r2SCAN-D4/SMD//B3LYP-D4 run on cleavage of the Si-H bond in SiH2(OH)-H by aqueous F⁻, associative pathway, 3 additional explicit waters, etchant concentration 1 mol/L (remark: this method missed its lab check; no saddle was found, so a constrained structure stands in for it; in ωB97M-V/SMD it lies below a neighboring minimum, so is no barrier from that side) finished: free energy of the second transition state (Si–H bond breaking) relative to the isolated reactants at 25 °C = 65.8 kJ/mol